Calculated properties

formula, symmetry, functional, result
Ba2Au2BiAs, P-6m2, r²SCAN+rVV10, volume-normalized absorption cross section of a small nanosphere in water (400–700 nm) 14 μm²/μm³; volume-normalized absorption cross section of a small nanosphere in water (700–1350 nm) 2.6 μm²/μm³
LaSe2F, C2/m, r2SCAN meta-GGA, Se–Se nearest-neighbor distance 2.39 Å; minimum lanthanum–fluorine bond distance d_min 2.44 Å
Eu8In3, P-1, r2SCAN meta-GGA, elastic constant C24 0.5 GPa; elastic constant C25 5.0 GPa; elastic constant C26 -0.8 GPa; elastic constant C34 -0.5 GPa; elastic constant C35 -2.3 GPa; elastic constant C36 0.4 GPa
MoGa2, Cmcm, r2SCAN meta-GGA, reflectivity at 450 nm 48 %; reflectivity at 550 nm 44 %; reflectivity at 633 nm 43 %; reflectivity at 650 nm 42 %